Calculated properties

With Boltzmann equation in r2SCAN+rVV10, with Zn's mass set to 9, we obtain for Zn2Sn2SbAs3 (C2, #5) (temperature: 300, mass of: Zn, mass: 9.0) a relative coherence contribution to the lattice thermal conductivity at 300 K (BTE, r2SCAN, one element's mass changed) of 0.31 %, a four-phonon contribution to the total scattering rate of heat-carrying phonons at 300 K with one element's mass modified (BTE, r2SCAN) of 9.4 %, a phonon mean free path at 50% cumulative lattice thermal conductivity at 300 K (BTE, r2SCAN, one element's mass changed) of 259.8 nm, a lattice thermal conductivity along the a axis at 300 K from the Boltzmann transport equation in r2SCAN with the atomic mass of one element changed of 15.23 W/(m·K), a b-axis lattice thermal conductivity at 300 K (BTE, r2SCAN) with the atomic mass of one element changed of 14.27 W/(m·K) and a κL along c at 300 K (r2SCAN BTE, mass of one atomic species changed) of 16.04 W/(m·K).
With Boltzmann equation in r2SCAN, with S's mass set to 82.9, we obtain for Ga2CS (I-42d, #122) (temperature: 300, mass of: S, mass: 82.9) a relative coherence contribution to the lattice thermal conductivity at 300 K (BTE, r2SCAN, one element's mass changed) of 0.62 %, a four-phonon contribution to the total scattering rate of heat-carrying phonons at 300 K with one element's mass modified (BTE, r2SCAN) of 7.8 %, a phonon mean free path at 50% cumulative lattice thermal conductivity at 300 K (BTE, r2SCAN, one element's mass changed) of 123.4 nm, a lattice thermal conductivity along the a axis at 300 K from the Boltzmann transport equation in r2SCAN with the atomic mass of one element changed of 25.84 W/(m·K), a b-axis lattice thermal conductivity at 300 K (BTE, r2SCAN) with the atomic mass of one element changed of 25.84 W/(m·K) and a κL along c at 300 K (r2SCAN BTE, mass of one atomic species changed) of 30.14 W/(m·K).
With Boltzmann equation in r2SCAN+rVV10, with Y's mass set to 209, we obtain for YTeBr (Pmmn, #59) (temperature: 300, mass of: Y, mass: 209.0) a relative coherence contribution to the lattice thermal conductivity at 300 K (BTE, r2SCAN, one element's mass changed) of 1.00 %, a four-phonon contribution to the total scattering rate of heat-carrying phonons at 300 K with one element's mass modified (BTE, r2SCAN) of 17.0 %, a phonon mean free path at 50% cumulative lattice thermal conductivity at 300 K (BTE, r2SCAN, one element's mass changed) of 36.5 nm, a lattice thermal conductivity along the a axis at 300 K from the Boltzmann transport equation in r2SCAN with the atomic mass of one element changed of 4.80 W/(m·K), a b-axis lattice thermal conductivity at 300 K (BTE, r2SCAN) with the atomic mass of one element changed of 3.66 W/(m·K) and a κL along c at 300 K (r2SCAN BTE, mass of one atomic species changed) of 0.86 W/(m·K).
Calculations on Ga2SiTe (I-42d) (temperature: 300, mass of: Te, mass: 32.1) with Boltzmann equation in r2SCAN, with Te's mass set to 32.1 yield a relative coherence contribution to the lattice thermal conductivity at 300 K (BTE, r2SCAN, one element's mass changed) of 1.00 %, a four-phonon contribution to the total scattering rate of heat-carrying phonons at 300 K with one element's mass modified (BTE, r2SCAN) of 12.0 %, a phonon mean free path at 50% cumulative lattice thermal conductivity at 300 K (BTE, r2SCAN, one element's mass changed) of 281.7 nm, a lattice thermal conductivity along the a axis at 300 K from the Boltzmann transport equation in r2SCAN with the atomic mass of one element changed of 16.84 W/(m·K), a b-axis lattice thermal conductivity at 300 K (BTE, r2SCAN) with the atomic mass of one element changed of 16.84 W/(m·K) and a κL along c at 300 K (r2SCAN BTE, mass of one atomic species changed) of 16.64 W/(m·K).